DFT results

r2SCAN predicts that Ag2CuCa6 (Immm) has a mean Bader charge on calcium atoms of 1.09 e, a mean Bader charge on copper atoms of -2.25 e and a mean Bader charge on silver atoms of -2.14 e. r2SCAN predicts that ReCs3F8 (P63mc) has a cell volume per atom of 20 Å³ per atom. r²SCAN+rVV10 predicts that UBi2Cs2Se6 (C2/m) has a density of states effective mass for electrons of 14 m_0, a conduction-band effective DOS at room temperature of 1.3e+21 cm⁻³, a CB1–CB2 separation within the CBM spin channel of 0.00 eV, a hole effective mass of 28 m_0, a valence band DOS mass of 13 m_0 and an effective DOS N_v (T = 300 K) of 1.2e+21 cm⁻³. HSE06 gives TlRbI2 (P4/mmm) a computed lowest direct bandgap of 3.03 eV, a computed fundamental gap including spin–orbit effects of 2.06 eV and a computed min. direct gap (incl. SOC) of 2.33 eV. r2SCAN gives AlAg2Sr (P63/mmc) a real part of the dielectric function at 633 nm of -5.8 and an imaginary part of the relative permittivity at 633 nm of 7.8. r2SCAN gives ScZr2Al (I4/mmm) a mean Bader charge on scandium atoms of 1.09 e, a mean Bader charge on zirconium atoms of 0.17 e and a mean Bader charge on aluminum atoms of -1.43 e. r2SCAN predicts that Co5MoTi6 (Immm) has a bulk modulus of 160 GPa. r2SCAN gives CrB-type ScSi a lightness in the CIE L*a*b* color space of 71, an a* value of 0.00, a CIELAB b* of -4 and a CIELAB chroma C* of 4.